First-principles data

CoNiTi$_{2}$O$_{6}$ (R3, no. 146)
functional: CHGNet 0.3.0 (machine-learned potential)
remark: not the ground state
G$_{VRH}$: 43.65 GPa
polycrystalline Young's modulus (Hill): 117.7 GPa
highest Gamma-point phonon wavenumber of the calculated cell: 589.5 1/cm
mixing enthalpy with respect to R-3 CoTiO$_{3}$ and R-3 NiTiO$_{3}$: -2.328 meV per atom
Poisson's ratio ν$_{H}$ in the Hill approximation: 0.348
longitudinal wave speed c$_{L}$ in a polycrystal: 6.169 km/s

Zn3CdS2Se2 (Pm)
functional: Stillinger-Weber (force field)
G$_{VRH}$: 36.91 GPa
polycrystalline Young's modulus (Hill): 95.90 GPa
highest Gamma-point phonon wavenumber of the calculated cell: 436.1 1/cm
mixing enthalpy with respect to R3m Zn$_{2}$SSe and R3m Cd$_{2}$SSe: 19.57 meV per atom
Poisson's ratio ν$_{H}$ in the Hill approximation: 0.299
longitudinal wave speed c$_{L}$ in a polycrystal: 5.130 km/s

Al$_{6}$AsP$_{2}$Sb$_{3}$ (Cm, no. 8)
functional: r2SCAN+rVV10
hole effective mass (harmonic mean over directions): 0.234 m₀

ordered Sn$_{0.5}$Ge$_{0.5}$Te(010) slab (Cm, no. 8), slab thickness = 8.6 Å
functional: HSE06@PBE
calculated VBM–CBM gap: 0.81 eV

Ge7C (P3m1), Bi substituting for Ge (site 2 of 7), 14.3% Bi
functional: SCAN
mean density of states in a window of roughly ±0.4 eV centred on E$_{F}$: 0.260 states/eV per atom

α-lithium nitride(11-20) slab, slab thickness = 12.6 Å
functional: DFT (PBEsol)
surface energy: 0.90 J/m²

ordered Ga$_{0.5}$Al$_{0.5}$As$_{0.5}$P$_{0.5}$(010) slab (Cm, no. 8), slab thickness = 5.9 Å
functional: DFT (r2SCAN)
mean distance to the closest neighbouring atom: 2.363 Å
geometric slab thickness excluding atomic radii: 4.481 Å
minimum atomic pair distance r$_{min}$: 2.314 Å

ordered W$_{0.25}$Mo$_{0.75}$Te$_{2}$ (Imm2, no. 44), neutral W$_{\mathrm{Mo}}$ defect (site 1 of 2), 24-atom simulation cell
functional: rev-vdW-DF2
mean outward relaxation of the nearest neighbours around the defect: 0.003 Å
maximum atomic displacement in the host lattice: 0.004 Å

ScAlCTe (R3m), (11-20) surface, 7.6 Å film
functional: DFT (PBEsol)
ionization energy: 4.19 eV

RuNiSi (P-62m, no. 189)
functional: DFT-LDA
remark: doubtful: it includes the strain energy of another functional's geometry
E$_{form}$: -0.37 eV per atom

TiVO4 (Cmmm), neutral Ti vacancy, 24-atom cell
functional: AM05
remark: doubtful: the average over energy may be far from the value at the Fermi level itself, and can even change the other way
mean density of states in a window of roughly ±0.4 eV centred on E$_{F}$: 0.060 states/eV per atom

columbite titanium dioxide(001) slab, slab thickness = 9.9 Å
functional: SCAN
remark: doubtful: it includes the strain energy of another functional's geometry
surface energy: 1.35 J/m²
measured: TiO2 (rutile, P42/mnm): mean surface energy 2.2 J/m² (anhydrous surface)